| Crystal | Symmetry | Case | Method | Remark | Result |
|---|---|---|---|---|---|
| m-HfO₂ | - | missing oxygen atom adjacent to fluorine on the oxygen site, charge +1, on the O site with 4 Hf at 2.14 to 2.25 Å and the O site with 3 Hf at 2.04 to 2.14 Å, atom: F with 3 Hf at 2.15 to 2.28 Å and 6 O at 2.48 to 2.77 Å, part of the defect | PBEsol ΔSCF on r²SCAN geometries | such values missed their lab check, which had only other elements | core-level F 1s binding-energy shift (relative to F on O's site at charge +1) -0.08 eV |
| dimerized Si(100) (2×1) fully covered by OH/H pairs, one per dimer, with the OH groups in line along one side of the row | - | F atom (in C4F5; bonded to C; F-C 1.32 Å; one of 4 alike) of reacted hexafluorobutadiene (split into C4F5 (on Si) and F (on Si)), θ = 0.85 nm⁻² | HSE06 ΔSCF on r²SCAN+rVV10 geometries | not checked against measurements; other products may be lower | core-level F 1s binding-energy shift (relative to F bonded to C in gaseous C4F6, 1.31 Å from its heavy neighbour) -1.87 eV |
| TiN(100) (clean surface) | - | F atom (in C2F3O2; bonded to C; one of 3 alike) of reacted CF3COOH (split into C2F3O2 (on Ti) and H (on N)), θ = 0.86 nm⁻² | r²SCAN ΔSCF on r²SCAN+rVV10 geometries | not checked against measurements; other products may be lower; the hole is probably overscreened in this small cell; a charge-transfer final state, so the main line may lie higher | core-level F 1s binding-energy shift (relative to F bonded to C in gaseous CF3COOH, after adding the adsorbate-free surface's work function) -2.71 eV; final-state (screening) part of the F 1s shift (relative to F bonded to C in gaseous CF3COOH, after adding the adsorbate-free surface's work function) -1.67 eV |
| RuAl(110) (clean surface) | - | F atom (in C4F3; bonded to C; F-C 1.34 Å) of reacted hexafluorobutadiene (split into 3 × F (on Al and Ru) and C4F3 (on Al and Ru)), θ = 1.00 nm⁻² | r²SCAN ΔSCF on r²SCAN+rVV10 geometries | not checked against measurements; other products may be lower | core-level F 1s binding-energy shift (relative to F bonded to C in gaseous C4F6, 1.35 Å from its heavy neighbour, after adding the adsorbate-free surface's work function) -2.76 eV; initial-state part of the F 1s shift (relative to F bonded to C in gaseous C4F6, 1.35 Å from its heavy neighbour, after adding the adsorbate-free surface's work function) -0.15 eV; final-state (screening) part of the F 1s shift (relative to F bonded to C in gaseous C4F6, 1.35 Å from its heavy neighbour, after adding the adsorbate-free surface's work function) -2.61 eV |
| bare C54-phase TiSi₂(001) | - | F atom (in F3S; bonded to S; F-S 1.59 Å; one of 2 alike) of reacted SF6 (split into F3S (on Si) and 3 × F (on Ti)), θ = 0.64 nm⁻² | RPBE ΔSCF on r²SCAN+rVV10 geometries | not checked against measurements; the thin slab distorts; the surface is metastable, as it has a lower form; other products may be lower | core-level F 1s binding-energy shift (relative to F bonded to S in gaseous SF6, after adding the adsorbate-free surface's work function) -4.69 eV |
| H-terminated Si₀.₅Ge₀.₅(100)-(2×1) (one H per dimer atom) | - | F atom (bonded to Si of the surface; one of 2 alike) of reacted SF6 (split into F4S (with no bond to the surface) and 2 × F (on Si)), θ = 0.82 nm⁻² | r²SCAN ΔSCF on r²SCAN+rVV10 geometries | not checked against measurements; one random arrangement of the alloy; other products may be lower | core-level F 1s binding-energy shift (relative to F bonded to S in gaseous SF6) -4.28 eV; initial-state part of the F 1s shift (relative to F bonded to S in gaseous SF6) -1.76 eV; final-state (screening) part of the F 1s shift (relative to F bonded to S in gaseous SF6) -2.52 eV |
| NH₂/NH-terminated a-Si₃N₄ (4.3 NH₂ nm⁻², 4.3 NH nm⁻²) | - | F atom (bonded to Si; F-Si 1.60 Å; one of 3 alike) of intact adsorbed SiF4, θ = 0.86 nm⁻² | PBEsol ΔSCF on r²SCAN+rVV10 geometries | not checked against measurements; one small patch, and a learned potential made the glass; the surface is metastable, as it has a lower form; at best metastable, as a reacted form is lower | core-level F 1s binding-energy shift (relative to F bonded to Si in gaseous SiF4) -4.10 eV |
| (0001) surface of ruthenium with every fcc hollow occupied by one hydrogen atom | - | F atom (bonded to Ru of the surface; F-surface Ru 2.01 Å) of reacted ClF3 (split into ClF2 (on Ru) and F (on Ru)), θ = 0.99 nm⁻² | r²SCAN ΔSCF on r²SCAN+rVV10 geometries | not checked against measurements; other products may be lower | core-level F 1s binding-energy shift (relative to F bonded to Cl in gaseous ClF3, the mean over its unlike such atoms, after adding the adsorbate-free surface's work function) -6.26 eV; initial-state part of the F 1s shift (relative to F bonded to Cl in gaseous ClF3, the mean over its unlike such atoms, after adding the adsorbate-free surface's work function) -2.97 eV; final-state (screening) part of the F 1s shift (relative to F bonded to Cl in gaseous ClF3, the mean over its unlike such atoms, after adding the adsorbate-free surface's work function) -3.29 eV |
| α-quartz SiO2 | P3221 | As on Si's site next to interstitial F, charge 0, atom: F with 1 As at 1.77 Å, part of the defect | HSE06 ΔSCF on r²SCAN geometries | such values missed their lab check, which had only other elements | core-level F 1s binding-energy shift (relative to F on O's site at charge +1) -5.39 eV |
| hydroxylated α-Al2O3(0001), with 15.3 bridging OH per nm² | - | F atom (bonded to Br; accepting 2 H bonds from O; one of 3 alike) of intact adsorbed BrF3, coverage 0.73 per nm² | r²SCAN ΔSCF on r²SCAN+rVV10 geometries | not checked against measurements; less sure, as electrons probably drifted into a level that the hole pulls down | core-level F 1s binding-energy shift (relative to F bonded to Br in gaseous BrF3, 1.83 Å from its heavy neighbour) -2.75 eV; final-state (screening) part of the F 1s shift (relative to F bonded to Br in gaseous BrF3, 1.83 Å from its heavy neighbour) -1.46 eV |
| bare W(110) surface | - | F atom (bonded to 3 W of the surface) of reacted MoF6 (split into F4Mo (on W) and 2 × F (on W)), θ = 0.88 nm⁻² | r²SCAN ΔSCF on r²SCAN+rVV10 geometries | not checked against measurements; other products may be lower | core-level F 1s binding-energy shift (relative to F bonded to Mo in gaseous MoF6, after adding the adsorbate-free surface's work function) -3.43 eV; initial-state part of the F 1s shift (relative to F bonded to Mo in gaseous MoF6, after adding the adsorbate-free surface's work function) -0.41 eV; final-state (screening) part of the F 1s shift (relative to F bonded to Mo in gaseous MoF6, after adding the adsorbate-free surface's work function) -3.02 eV |
| clean c-TaN(100) with a distorted structure | - | F atom (bonded to Ta of the surface; one of 2 alike) of reacted octafluorocyclobutane (split into C4F6 (on Ta) and 2 × F (on Ta)), θ = 0.65 nm⁻² | r²SCAN ΔSCF on r²SCAN+rVV10 geometries | not checked against measurements; the thin slab distorts; the surface is metastable, as it has a lower form; the slab is probably too thin, so it may be 0.4 eV off; other products may be lower | core-level F 1s binding-energy shift (relative to F bonded to C in gaseous C4F8, after adding the adsorbate-free surface's work function) -7.04 eV; initial-state part of the F 1s shift (relative to F bonded to C in gaseous C4F8, after adding the adsorbate-free surface's work function) -3.71 eV; final-state (screening) part of the F 1s shift (relative to F bonded to C in gaseous C4F8, after adding the adsorbate-free surface's work function) -3.33 eV |
| bare CoSi2(111), ending in a Si-Co-Si trilayer | - | F atom (in F3S; bonded to S; one of 3 alike) of reacted SF6 (split into F3S (on Co) and 3 × F (on Si)), coverage 0.91 per nm² | RPBE ΔSCF on r²SCAN+rVV10 geometries | not checked against measurements; other products may be lower | core-level F 1s binding-energy shift (relative to F bonded to S in gaseous SF6, after adding the adsorbate-free surface's work function) -3.27 eV |
| MgO(100) (clean surface) | - | F atom (bonded to W; one of 2 alike) of intact adsorbed WF6, θ = 0.71 nm⁻² | HSE06 ΔSCF on r²SCAN+rVV10 geometries | not checked against measurements; a bond of the surface opens; less sure, as electrons probably drifted into a level that the hole pulls down | core-level F 1s binding-energy shift (relative to F bonded to W in gaseous WF6) -3.56 eV |
| bare Al(111) surface | - | F atom (bonded to 2 Al of the surface) of the adsorbed product of the step MoF6 → MoF5* + F*, θ = 0.91 nm⁻² | PBEsol ΔSCF on r²SCAN+rVV10 geometries | not checked against measurements; the product may have lower forms | core-level F 1s binding-energy shift (relative to F bonded to Mo in gaseous MoF6, after adding the adsorbate-free surface's work function) -2.96 eV |
| pristine surface of amorphous InGaZnO₄ | - | F atom (in C5HF6O2; bonded to C; one of 6 alike) of reacted hexafluoroacetylacetone (enol) (split into C5HF6O2 (on In and Zn) and H (on O)), θ = 0.86 nm⁻² | r²SCAN ΔSCF on r²SCAN+rVV10 geometries | not checked against measurements; one small patch, and a learned potential made the glass; other products may be lower | core-level F 1s binding-energy shift (relative to F bonded to C in gaseous Hhfac, 1.35 Å from its heavy neighbour) -0.66 eV; initial-state part of the F 1s shift (relative to F bonded to C in gaseous Hhfac, 1.35 Å from its heavy neighbour) 0.43 eV; final-state (screening) part of the F 1s shift (relative to F bonded to C in gaseous Hhfac, 1.35 Å from its heavy neighbour) -1.09 eV |
| 4H-SiC(0001):OH (all top Si atoms singly terminated) | - | F atom (bonded to B) of intact adsorbed BF3, θ = 1.02 nm⁻² | PBEsol ΔSCF on r²SCAN+rVV10 geometries | not checked against measurements; an idealized termination | core-level F 1s binding-energy shift (relative to F bonded to B in gaseous BF3) -3.81 eV |
| bare Ge(100), with buckled dimers (p(2×2)) | - | F atom (bonded to Ge of the surface; F-surface Ge 1.77 Å) of reacted XeF2 (split into Xe (with no bond to the surface) and 2 × F (on Ge)), coverage 0.78 per nm² | r²SCAN ΔSCF on r²SCAN+rVV10 geometries | not checked against measurements; other products may be lower | core-level F 1s binding-energy shift (relative to F bonded to Xe in gaseous XeF2) -2.87 eV; initial-state part of the F 1s shift (relative to F bonded to Xe in gaseous XeF2) -1.06 eV; final-state (screening) part of the F 1s shift (relative to F bonded to Xe in gaseous XeF2) -1.81 eV |
| bare Mo(110) | - | F atom (bonded to 2 Mo of the surface) of the adsorbed product of the step WF5* → WF4* + F* (earlier: WF6 dissociates at its bond to F), coverage 0.89 per nm² | RPBE ΔSCF on r²SCAN+rVV10 geometries | not checked against measurements; the product may have lower forms | core-level F 1s binding-energy shift (relative to F bonded to W in gaseous WF6, after adding the adsorbate-free surface's work function) -4.56 eV |
| bare NiAl(110) | - | F atom (in F3S; bonded to S; one of 3 alike) of reacted SF6 (split into F3S (on Ni) and 3 × F (on Al)), coverage 1.08 per nm² | RPBE ΔSCF on r²SCAN+rVV10 geometries | not checked against measurements; other products may be lower | core-level F 1s binding-energy shift (relative to F bonded to S in gaseous SF6, after adding the adsorbate-free surface's work function) -3.81 eV |
| anatase TiO₂ | I4₁/amd, no. 141 | missing titanium atom adjacent to fluorine on the oxygen site, charge -3, atom: F with 2 Ti at 1.96 to 1.97 Å, part of the defect | PBEsol ΔSCF on r²SCAN geometries | such values missed their lab check, which had only other elements | core-level F 1s binding-energy shift (relative to F on O's site at charge +1) -0.86 eV |
| clean (-111) face of ZrO₂ in the monoclinic phase | - | F atom (in F5W; bonded to W; 2.6 Å above the adsorbate-free surface's top heavy atom; one of 2 alike) of reacted WF6 (split into F5W (on O and Zr) and F (on Zr)), θ = 0.75 nm⁻² | HSE06 ΔSCF on r²SCAN+rVV10 geometries | not checked against measurements; other products may be lower | core-level F 1s binding-energy shift (relative to F bonded to W in gaseous WF6) -3.70 eV |
| AlN(10-10) (clean surface) | - | F atom (bonded to Al of the surface; one of 2 alike) of reacted WF6 (split into F4W (on Al and N) and 2 × F (on Al)), θ = 1.08 nm⁻² | HSE06 ΔSCF on r²SCAN+rVV10 geometries | not checked against measurements; other products may be lower | core-level F 1s binding-energy shift (relative to F bonded to W in gaseous WF6) -4.91 eV |
| bare Ir(111) surface | - | F atom (bonded to Ir of the surface) of reacted SF4 (split into F3S (on Ir) and F (on Ir)), θ = 0.98 nm⁻² | RPBE ΔSCF on r²SCAN+rVV10 geometries | not checked against measurements; other products may be lower | core-level F 1s binding-energy shift (relative to F bonded to S in gaseous SF4, the mean over its unlike such atoms, after adding the adsorbate-free surface's work function) -6.53 eV |